DFT results

## the gas-phase protolysis TiI4 + N2H4 → Ti(NH2NH)I3 + HI
ωB97X-D3(BJ) results
length of the reacting Ti–I bond in the first reactant: 2.49 Å
Mayer bond order of the first reactant's reacting titanium–iodine bond: 1.33
q$_{Hirshfeld}$(Ti) in the first reactant: 0.17 e
bond distance d(H–N) (reactant 2, reacting bond): 1.02 Å
Mayer bond order of the second reactant's reacting hydrogen–nitrogen bond: 0.99

## AlCl_ads + H_ads → Al_ads + HCl_ads on the (110) surface of tungsten
optB88-vdW//rev-vdW-DF2 results
remark: this method puts whole depositions too far uphill
energy of reaction with all species adsorbed separately: 2.24 eV

## (benzene)(1,3-cyclohexadiene)ruthenium adsorbed on amorphous Al2O3 with 7.2 OH per nm², coverage 0.90 per nm², intact
r²SCAN+rVV10 results
remark: one small patch, and a learned potential made the glass; the surface is metastable, as it has a lower form
minimum non-bonding separation of adsorbate Ru from surface H: 2.82 Å
largest change in ruthenium-carbon bond length on adsorption: 0.043 Å
largest change in carbon-carbon bond length on adsorption: -0.014 Å

## cubic TiN (titanium(III) nitride) (Fm$\bar{3}$m, cubic), suspended 0.75 nm diameter [110]-oriented nanowire, Ti$_{7}$N$_{7}$ per period, 14 atoms in total
RPBE on rescaled r²SCAN geometries results
remark: this method missed its lab check on elements' work functions
Φ: 3.69 eV

## (0001) face of beta-Si$_{3}$N$_{4}$ carrying 6.0 NH$_{2}$ sites and 6.0 NH sites per nm², band of the wag of NH2 bonded to two Si (one mode per cell) at the reacting site before the step N-MoF5* + NH3 → N-MoF4(NH2)* + HF (earlier: MoF6 binds at N-H and loses F as HF; one surface proton had also moved), A$_{cell}$ = 1.5 nm²
PBEsol results
remark: such values missed their lab check in r2SCAN+rVV10
harmonic normal-mode frequency: 1255 1/cm

## a-Ga$_{2}$O$_{3}$, Ga atom (neighbours O at 1.84, 1.89, 1.91, 1.91 and 2.30 Å; nearest metal Ga at 2.79 Å; 4.67 Å from the defect) at an O vacancy holding one H (charge 0; as H on metal; the missing O was bonded to 3 Ga; nearest metals Ga at 1.7 Å, Ga at 2.0 Å, Ga at 2.2 Å, Ga at 3.0 Å and Ga at 3.4 Å)
r2SCAN results
remark: not checked against measurements; a learned potential made the glass; this method's Ga and In couplings were 30 to 70% too small in two measured radicals; the isotropic part lacks core polarization; this form is never the stable one in HSE06
A$_{iso}$(⁶⁹Ga): 97.0 MHz
⁶⁹Ga principal hyperfine coupling (smallest in magnitude): 94.0 MHz
principal ⁶⁹Ga hyperfine coupling constant of intermediate magnitude: 94.0 MHz
⁶⁹Ga hyperfine coupling A$_{zz}$ (largest-magnitude principal value): 103 MHz

## 4H-SiC(0001), with one H on each top Si atom, after adsorbing 2.0 H per nm², removal of one surface atom as SiH4(g), A = 0.98 nm² per surface cell
r²SCAN+rVV10 results
remark: not checked against measurements; a rebuilt layer, which a real surface needn't reach; an upper bound; on the hexagonally stacked one of this polytype's two terraces
ΔE$_{rem}$ (minimum over sites found, any ligands supplied by the surface): 5.67 eV

## monoclinic InGaZnO$_{4}$ (indium gallium zinc oxide) (P2/m, monoclinic), zinc-site aluminum, Ga and Zn ordered in rows, charge +1, atom: O with 2 Ga at 1.91 Å, 1 Zn at 2.02 Å and 1 Al at 2.24 Å, 2.2 Å from the defect
HSE06 ΔSCF on r²SCAN geometries results
remark: such values missed their lab check
O 1s core-level shift relative to the same site in the perfect crystal: 0.82 eV
O 1s core-level shift with respect to the site-averaged pristine bulk value: 1.09 eV